Task: estimate the transition-state theory with Eckart tunneling on PW6B95-D3(BJ)//ωB97X-D3(BJ) result for the silylation channel of the gas-phase MoO2F2 + Si2Cl6 reaction leading to MoO2(SiCl3)F + SiCl3F (remark: not checked against measurements).
Answer: log₁₀[k∞(100 °C)/(cm³ molec⁻¹ s⁻¹)] -39.9, log₁₀[k∞(200 °C)/(cm³ molec⁻¹ s⁻¹)] -34.7, log₁₀[k∞(300 °C)/(cm³ molec⁻¹ s⁻¹)] -31.4 and log₁₀[k∞(400 °C)/(cm³ molec⁻¹ s⁻¹)] -29.0

Q: What does r2SCAN+rVV10//rev-vdW-DF2 give for RhCp(CO) adsorbed on Rh(100) (remark: the same calculation in rev-vdW-DF2 missed its lab check; a ligand is bound by another atom than usual; an adsorbate's ring lies on the surface, and has nearly left its metal)?
A: The E_f (vs. Rh(s), CH4(g), H2O(g), H2(g)) is 5.47 eV.

Q: What does optB86b-vdW on r2SCAN geometries give for vacancy-mediated migration of Sc in AlCV2 (P63/mmc, No. 194) (on Al's site, paired with a vacancy of Al) (remark: not checked against measurements; an upper bound; activation energies built on it missed their lab check)?
A: The Em in the (001) plane is 0.85 eV and the peak energy of the highest impurity–vacancy exchange step, measured from the most strongly bound impurity–vacancy pair is 0.71 eV.

Q: What does rev-vdW-DF2 give for the reaction H2* → 2 H* on Al-terminated γ-TiAl(110) precovered with 10.2 CH3 per nm² (1.37 nm² cell) (remark: this method missed its lab check on clean surfaces' barriers; the layer has a lower arrangement that the search missed; the surface itself rearranges; counts from the reactant's rearranged layer; may include a further rebuilding of the surface)?
A: The Ea,app (from the gas-phase reactant) is 1.19 eV and the ΔETS relative to the clean surface (gas-phase reference for both) is 0.34 eV.

Task: estimate the r2SCAN with HSE06 band edges result for Pd on the Si site (PdSi) in CN4Si2 (Aea2, No. 41) (remark: less sure for a partly filled d or f shell; an unsure finite-size correction; the carriers may be the host's own; a charge may not be stable; the host's gap may be too narrow).
Answer: charge-state transition level (3−/2−) referenced to the VBM 4.70 eV and charge-state transition level (3−/2−) under the CBM 1.08 eV

Q: What does r2SCAN+rVV10 give for the ligand transfer F* + AlF(CH3)2 → CH3* + AlF2(CH3), which hands CH3 to a top Si atom (originally bonded to 3 O and 1 F) on (101) surface of α-cristobalite SiO2 with 4.9 F/nm² (1.63 nm² cell)?
A: The QTAIM charge of the reacting Si atom in the transition state is 3.31 e, the QTAIM charge of the reacting F atom in the transition state is -0.92 e, the QTAIM charge of the reacting Al atom in the transition state is 2.50 e and the QTAIM charge of the reacting C atom in the transition state is -0.85 e.

Task: estimate the RPBE ΔSCF on r2SCAN+rVV10 geometries result for a C atom (bonded to 2 H and O, and to 2 Mo of the surface) of intact adsorbed HCHO on pristine molybdenum (110) substrate (coverage 0.89 per nm²) (remark: not checked against measurements).
Answer: vacuum-referenced C 1s BE shift (adsorbate-free substrate's work function added) from the gas-phase HCHO value for C with bonds to 2 H and O -4.74 eV

Task: estimate the HISS result for a Si vacancy near the interface of nitrided SiO2 on Si0.75Ge0.25(110) strained to Si (2.7 Å into the Si0.75Ge0.25 from interface 1, at a site bonded to 2 Ge + 2 Si) (remark: one site in one model; a nearby site is lower; a lower state of another sort isn't counted; the defect moves or rebonds away from this site; includes a wider rearrangement of the stack; its rebonding leaves an atom further out short of a bond; the same calculation in HSE06 missed its lab check).
Answer: thermodynamic charge transition level ε(0/-1) referenced to the Si0.75Ge0.25 valence band maximum 1.07 eV

Q: What does r2SCAN+rVV10 on rev-vdW-DF2 geometries give for an ordered monolayer of the phosphonic acid C8H19O3P (R-PO(OH)2 → RPO3H* + H*, R = octyl, H* on a surface anion) on pristine (110) surface of rutile SnO2 (4.66 molecules per nm², 2 per cell) (remark: this kind of calculation missed its lab check; sensitive to the slab's thickness; such changes were mostly too negative; not every molecule is bonded to the surface; a proton has passed between the heads, so the equation gives their average form)?
A: The work function change upon coating (vacuum level shift, no band bending) is -1.63 eV.

Task: estimate the harmonic transition-state theory on optB88-vdW//rev-vdW-DF2 result for the surface reaction HCHO_ads → HCO_ads + H_ads on Ru(0001) with 9.8 × 10¹⁴ cm⁻² of preadsorbed CO (1.02 nm² cell) (remark: the same calculation in rev-vdW-DF2 missed its lab check on clean surfaces' barriers).
Answer: log₁₀ of the forward rate constant kf (s⁻¹) at 200 °C 8.0, log₁₀ of the forward rate constant kf (s⁻¹) at 300 °C 8.7, log₁₀ of the forward rate constant kf (s⁻¹) at 400 °C 9.2 and log10 kb (s⁻¹ per site, unit coverages) at 300 °C 5.9

Task: estimate the r2SCAN meta-GGA result for an O atom (bonded to 4 Zn; 3.74 Å from the defect) at an O vacancy holding one H (charge +1; as H on metal; the missing O was bonded to 1 Ga and 2 Zn; nearest metals Ga at 1.8 Å, Zn at 2.1 Å, Zn at 2.8 Å, Zn at 3.2 Å and Zn at 3.3 Å) in amorphous In-Ga-Zn oxide (In:Ga:Zn = 1:1:4) (remark: not checked against measurements; a learned potential made the glass; without the cell's charged background, about 0.2 eV higher per unit of positive charge; with the core hole its sign may differ).
Answer: initial-state O 1s core-level binding energy shift relative to the O average in the defect-free film -0.43 eV and initial-state contribution to the O 1s binding energy shift, referenced to the same atom with no defect present 0.04 eV

Task: estimate the r2SCAN+rVV10 result for the band of the skeletal bend at Mo bonded to Cl, N and two O (one mode per cell) at the reacting site after the step N-H* + MoO2Cl2 → N-MoO2Cl* + HCl on NH-terminated TiN(111), with NH occupying all the next-layer N sites (0.9 nm² cell) (remark: not checked against measurements; an idealized termination; the product may have lower forms).
Answer: IIR per cell (E ⊥ surface) 1.3 km/mol

Task: estimate the r2SCAN+rVV10 result for the band of the antisymmetric Si-C stretch of CH3 bonded to Si (mixed with the rock of CH3 bonded to Si; 2 modes per cell) at the reacting site after the step O-H* + SiMe3(NMe2) → O-SiMe3* + HNMe2 on hydroxylated bixbyite Y2O3(111) surface with 3.1 bridging OH/nm² (1.9 nm² cell) (remark: such values missed their lab check in r2SCAN+rVV10; the product may have lower forms).
Answer: harmonic vibrational frequency (intensity-weighted average) 668 1/cm and harmonic frequency ω of the deuterated analog (D for H) 546 1/cm

Task: estimate the HSE06 hybrid DFT result for C on Si's site next to interstitial Cr in diamond cubic Si (Fd-3m) (net spin 5 μB at charge +1 and 4 μB at charge 0, in a metastable form at charge +1) (remark: the pair isn't bound at some charges; the carrier changes its orbital on the way; from an extrapolated curve; such barriers missed their lab check, and real ones can be far lower).
Answer: classical barrier for electron capture at charge state +1 (configuration-coordinate diagram) 0.03 eV, activation barrier for capture of an electron at charge +1, Marcus model 0.00 eV and hole capture barrier from Marcus theory (initial charge state 0) 0.01 eV

Q: What does DFT (PBEsol) give for substitutional S on an Si site at the coincidence interface between tetragonal MoSi2(110) and Ru(0001) (one solute atom per 1.24 nm², matched at 7:19 surface cells, rotated by 4.2°, Ru strained by 1.6% and 1.3%) (remark: not checked against measurements; an idealized interface, with no sites tried inside the Ru)?
A: The E_seg at the most stable segregation site, relative to a substitutional site in bulk MoSi2 (negative if bound) is -1.09 eV.

Task: estimate the DFT (PBEsol) result for AlN in the flat-layer P6_3/mmc-type hexagonal structure (planarity imposed), with Zn on 16.7% and Si on 16.7% of cation sites (clamped to the wurtzite phase's (0001) plane at -2% biaxial strain, one quasi-random Al32Zn8Si8N48 cell) (remark: not checked against measurements).
Answer: ΔE relative to the wurtzite film 599.0 meV per formula unit

Task: estimate the r2SCAN+rVV10 result for the reaction O-H* + GeCl4 → O-GeCl3* + HCl (first ligand exchange) on hydroxylated α-phase Al2O3(0001) at 15.3 bridging OH per nm² (1.37 nm² cell).
Answer: ΔZPE (adsorbed reactants → transition state) -0.03 eV, change in zero-point energy from the separated reactants to the transition state -0.01 eV, vibrational zero-point contribution to the adsorption energy ΔE_ads in the pre-reaction complex 0.01 eV and ZPE correction to the reaction energy from separated reactants to separated products -0.13 eV

Q: What does r2SCAN meta-GGA give for an O atom (bonded to 2 In and 2 Zn; 2.89 Å from the defect) at an O vacancy holding one H (charge +1; as H on metal; the missing O was bonded to 1 In and 3 Zn; nearest metals Zn at 1.7 Å, Zn at 2.2 Å, In at 2.2 Å, Zn at 2.5 Å and Zn at 3.2 Å) in amorphous In-Zn oxide (In:Zn = 1:3) (remark: not checked against measurements; a learned potential made the glass; without the cell's charged background, about 0.2 eV higher per unit of positive charge; with the core hole its sign may differ)?
A: The initial-state O 1s core-level binding energy shift relative to the O average in the defect-free film is 0.04 eV and the initial-state contribution to the O 1s binding energy shift, referenced to the same atom with no defect present is 0.13 eV.

Q: What does r2SCAN+rVV10 give for one Kr atom in amorphous InGaZnO4 (at one cell's bottleneck, centred 0.84 Å from the nearest atom of the undisturbed glass, closest contact Kr to Zn 2.53 Å, at the transition state) (remark: a learned potential made the glass; bonds of the glass change; the gas only turns or shifts at the saddle; one of the path's saddles is unconfirmed, so the barrier may be too low; a lower path may be missing)?
A: The net atomic charge on Kr (Bader) is 0.01 e, the max. atomic displ. (host atoms) is 1.78 Å and the energy cost of deforming the glass is 3.23 eV.

Q: What does ωB97X-D3(BJ) give for the transition state of the gas-phase protolysis RuF5 + HBr → RuBrF4 + HF (quartet path)?
A: The H···F separation in the nascent bond is 1.37 Å and the H–F Mayer bond order (forming bond) is 0.23.

Task: estimate the r2SCAN meta-GGA result for an O atom (bonded to 2 Ga and 1 Zn; 3.43 Å from the defect) at interstitial H (charge -1; as a hydroxyl; nearest metals Ga at 2.2 Å, Zn at 2.5 Å, Ga at 2.5 Å, Ga at 2.7 Å and Ga at 3.1 Å) in amorphous Ga-Zn oxide (Ga:Zn = 5:1) (remark: not checked against measurements; a learned potential made the glass; metals trap two of the electrons; includes a lasting rearrangement of the glass; without the cell's charged background, about 0.2 eV higher per unit of positive charge; with the core hole its sign may differ).
Answer: initial-state O 1s core-level binding energy shift relative to the O average in the defect-free film -0.07 eV and initial-state contribution to the O 1s binding energy shift, referenced to the same atom with no defect present -0.07 eV

Task: estimate the r2SCAN on r2SCAN+rVV10 geometries result for one N2 molecule in BSG (Si30B8O72, B:Si = 4:15) (at one cell's bottleneck, in a ring of 6 Si, 2 B and 8 O atoms, centred 2.04 Å from the nearest atom of the undisturbed glass, closest contact N to O 2.47 Å) (remark: not checked against measurements; the glass is a bond-switching model).
Answer: permeation energy barrier ΔE_perm (top of the easiest pathway through the glass, with the free gas as zero) 1.31 eV and diffusion barrier (highest point on the lowest-barrier path through the glass, relative to the lowest-energy site) 1.39 eV

Task: estimate the r2SCAN+rVV10 result for the reaction H* + H* → H2(g) (recombinative desorption) at two bonded surface atoms (In-H and Sb-H) on otherwise clean InSb(110) (1.80 nm² cell).
Answer: Bader net atomic charge on the reacting Sb atom, transition state -0.32 e and Bader net atomic charge on the reacting In atom, transition state 0.62 e

Task: estimate the DFT (PBEsol) result for interstitial Zn in rhombohedral LaAlO3 (R-3c) (in the lowest form on its migration path) (remark: rough, as the host's stress is far from linear; not checked against measurements).
Answer: V_rel (q = +2, EF = VBM) 17.8 Å³ and charge-state +2 relaxation volume, Fermi level pinned to the conduction band edge 15.5 Å³

Q: What does transition-state theory with Eckart tunneling on r2SCAN-D4//ωB97X-D3(BJ) give for SiHF3 + AlH3 → SiH2F2 + AlH2F (gas-phase ligand exchange) (remark: not checked against measurements; overstated, as the saddle lies below the reactants)?
A: The log₁₀[k∞(100 °C)/(cm³ molec⁻¹ s⁻¹)] is -12.3, the log₁₀[k∞(200 °C)/(cm³ molec⁻¹ s⁻¹)] is -12.5, the log₁₀[k∞(300 °C)/(cm³ molec⁻¹ s⁻¹)] is -12.6 and the log₁₀[k∞(400 °C)/(cm³ molec⁻¹ s⁻¹)] is -12.6.

Q: What does r2SCAN+rVV10//rev-vdW-DF2 give for AlH(CH3)2* ⟶ AlH(CH3)* + CH3* on Al-terminated θ-CuAl2(001) with an hfac areal density of 2.2 per nm² (1.83 nm² cell, hfac: hexafluoroacetylacetonate) (remark: the same calculation in rev-vdW-DF2 missed its lab check on clean surfaces' barriers; the layer rearranges into a lower form than its reference; the surface itself rearranges; counts from the reactant's rearranged layer; the search may have missed a lower arrangement of the layer)?
A: The reverse activation barrier from the separately adsorbed products is 0.40 eV.

Q: What does PBEsol on HSE06 geometries give for O on P's site next to a vacancy of Ga in zinc-blende GaP (F-43m) (charge 0, spin 1, about C3v symmetry, nucleus: P with 3 Ga at 2.34 to 2.36 Å, with the most spin, mean of 3 alike)?
A: The atomic spin population (Voronoi partitioning) is 0.368 electrons.

Q: What does r2SCAN with half a core hole give for an O atom (of a hydroxyl; neighbours In at 2.16 Å (which has 5 O), In at 2.36 Å (7 O), In at 2.47 Å (6 O); H at 0.979 Å; 0.98 Å from the defect) at interstitial H (charge +1; as a hydroxyl; nearest metals In at 2.7 Å, In at 2.7 Å, In at 2.8 Å, In at 2.9 Å and In at 3.0 Å) in a-InGaO (In:Ga = 3:1) (remark: such values missed their lab check; a learned potential made the glass; includes a lasting rearrangement of the glass)?
A: The change in oxygen K-edge X-ray absorption onset energy from that of the same atom without the defect is 1.94 eV and the E_centroid(with defect) − E_centroid(without defect) for the same atom's O K-edge absorption is 1.57 eV.

Q: What does r2SCAN ΔSCF on r2SCAN+rVV10 geometries give for a surface N atom (bonded to 3 Al, and to Si of the adsorbate; 0.2 Å above the adsorbate-free surface's top heavy atom) beside reacted SiH2I2 (split into H2ISi (on Al and N) and I (on Al)) on pristine AlN (10-10) facet (coverage 1.08 per nm²) (remark: its lab check passed, but had no case like this; other products may be lower)?
A: The EB(N 1s) (adsorbate-free surface E_vac = 0, calibrated to one experimental line) is 402.36 eV, the binding energy offset of the nitrogen 1s photoemission peak from the substrate's own peak is 1.25 eV, the N 1s core-level shift excluding final-state screening, relative to the same line of the substrate is 1.15 eV and the N 1s final-state shift vs. the substrate line is 0.10 eV.

Q: What does ωB97M-V//ωB97X-D3(BJ) give for gaseous V(CH3NCH2)(N(CH3)2)3 (remark: a ground state's spin is unsure)?
A: The singlet energy relative to the triplet is 32.1 kJ/mol.

Task: estimate the HSE06 hybrid DFT result for Sb on the S site (SbS) in Ge4SSe3 (P-1, No. 2) (an ordered alloy) (remark: may be too deep; not checked against measurements).
Answer: acceptor ionization energy (−/0) 0.35 eV and charge-state transition level (−/0) under the CBM 1.11 eV

Q: What does HSE06 hybrid DFT give for a pair made of a F interstitial and substitutional Al (F_i–Al_Ge) in alpha-Ge (at the measured lattice, charge 0, C1 but nearly Cs symmetry) (remark: the cell may be too small)?
A: The d(Al–F) at the defect (64-atom host supercell, 1 k-point) is 1.752 Å.